First-principles data

We ran HSE12s on Ac2Br2SSe [P-4m2] (remark: doubtful: it includes the strain energy of another functional's geometry) and found that its formation energy referenced to the P4/nmm phases of AcSBr and AcSeBr is 11.00 meV atom⁻¹.